| Crystal | Symmetry | Method | Result |
|---|---|---|---|
| orthorhombic Mn3B4 | Immm | r²SCAN | plasma energy ħω_p 3.88 eV; r.m.s. Fermi speed 4.29 ×10⁵ m/s; ρ0 × λ 14.7 ×10⁻¹⁶ Ω m²; smallest intraband plasma frequency 3.07 eV; plasma frequency along the direction where it is highest 4.33 eV; product of bulk resistivity and mean free path (ρ0λ) along the optimal axis 12.0 ×10⁻¹⁶ Ω m² |
| Ba3PbBr8 | I4/mmm | r2SCAN+rVV10 | electron mass m* in the basal (ab) plane 0.65 mₑ; electron m* (∥ c) 18 mₑ |
| triclinic C20H14BrClN2O2 | P-1 | r2SCAN+rVV10 | volume 11 Å3/atom |
| triclinic Ba8Sr2In | P-1 | r²SCAN | 5d-projected local density of states at the Fermi level per eV per barium atom 0.61; 4d-projected local density of states at the Fermi level per eV per strontium atom 0.59; 5s-projected local density of states at the Fermi level per eV per indium atom 0.014; 5p-projected local density of states at the Fermi level per eV per indium atom 0.54 |